Calculated properties

With PET-OMat-S (machine-learned potential), we obtain for a neutral Sc vacancy (next to 12 Cu, 1 Pd and 3 Sc) in Sc3PdCu8 (space group P3m1) (36-atom cell, from the pure elements) a formation enthalpy of 2.22 eV.
Calculations on a neutral nickel vacancy in Ni-Cu compound NiCu (space group P6<sub>3</sub>/mmc, hexagonal) (36-atom cell, Cu-rich growth conditions) with SevenNet-l3i5 (machine-learned potential) yield a formation enthalpy of 1.22 eV.
With r2SCAN+rVV10, we obtain for a neutral germanium vacancy in hafnium iron germanide (HfFe<sub>2</sub>Ge) (space group Fm-3m, cubic) (32-atom cell, chemical potentials of the pure elements) (remark: doubtful: it includes the strain energy of another functional's geometry) a formation enthalpy of 6.54 eV.
Calculations on neutral phosphorus on the mercury site in strontium calcium mercury phosphide (SrCaHgP<sub>2</sub>) (space group Cmc2<sub>1</sub>, orthorhombic) (30-atom cell, chemical potentials of the pure elements) with PBEsol yield a formation enthalpy of 1.54 eV.
With PBEsol, we obtain for a neutral Al vacancy (site 1 of 2) in AlGaN2 (space group P3m1) (32-atom cell, from the pure elements) (remark: doubtful) a formation enthalpy of 9.08 eV.
With GAM, we obtain for a neutral phosphorus vacancy (site 3 of 4) in ordered Ta<sub>0.75</sub>Nb<sub>0.25</sub>P (space group Pmm2, orthorhombic) (32-atom cell, chemical potentials of the pure elements) (remark: doubtful: it includes the strain energy of another functional's geometry) a formation enthalpy of 4.28 eV.
Calculations on a neutral tellurium vacancy in ordered MoS<sub>0.5</sub>SeTe<sub>0.5</sub> (space group Pmn2<sub>1</sub>, orthorhombic) (24-atom cell, chemical potentials of the pure elements) with optB88-vdW (remark: doubtful: it includes the strain energy of another functional's geometry) yield a formation enthalpy of 1.88 eV.
With r2SCAN+D3(BJ), we obtain for a neutral P vacancy (site 4 of 6) in In8P6AsSb (space group Pm) (32-atom cell, from the pure elements) a formation enthalpy of 2.91 eV.